Computed values

We ran r²SCAN+rVV10 on a surface Cu atom (bonded to 9 Cu, and to Mg of the adsorbate; level with the adsorbate-free surface's top heavy atom; one of 4 alike) beside intact adsorbed MgCp2 on clean (111) surface of copper (adsorption density 1.14 nm⁻²) (remark: partly dissociated, with a bond stretched by over 18%; at best metastable, as a reacted form is lower) and found that its shortest bond length Cu-Cu is 2.46 Å, its longest bond length Cu-Cu is 2.53 Å and its bond length Cu-Mg (to the adsorbate) is 3.01 Å.